DFT results

We ran r²SCAN+rVV10 on a free-standing (100) film of 2 cation layers cut from polar orthorhombic (Pca21) HfO2 (polar axis c, in-plane lattice relaxed, with areas as cut, bare) (remark: this method missed its lab check; the film left that phase as it relaxed, and what it became depends on the search) and found that its change from the bulk in the spacing between cation layers 1 and 2 (counted from the surface, mean of both faces) is -8.6 %.
When a free-standing (001) film of 6 cation layers cut from monoclinic (P21/c) Hf0.5Zr0.5O2 (Hf and Zr in alternate planes, with 2 HF taken up on each face per 27 Å² cell) is calculated with r²SCAN+rVV10 (remark: not checked against measurements; sensitive to the arrangement of H), the change from the bulk in the spacing between cation layers 1 and 2 (counted from the face with the higher vacuum level) is 0.9 %, the change from the bulk in the spacing between cation layers 2 and 3 (counted from the face with the higher vacuum level) is 0.3 %, the change from the bulk in the spacing between cation layers 3 and 4 (counted from the face with the higher vacuum level) is 0.4 %, the change from the bulk in the spacing between cation layers 4 and 5 (counted from the face with the higher vacuum level) is 0.4 % and the change from the bulk in the spacing between cation layers 5 and 6 (counted from the face with the higher vacuum level) is 1.6 %.
When a free-standing (101) film of 4 cation layers cut from polar orthorhombic (Pca21) ZrO2 (polar axis c, with 1 × (OH⁻ added on the positive face and H⁺ added on the negative face) per 37 Å² cell) is calculated with r²SCAN+rVV10 (remark: not checked against measurements), the change from the bulk in the spacing between cation layers 1 and 2 (counted from the polarization's positive face) is -11.7 %, the change from the bulk in the spacing between cation layers 2 and 3 (counted from the polarization's positive face) is 6.8 % and the change from the bulk in the spacing between cation layers 3 and 4 (counted from the polarization's positive face) is -12.2 %.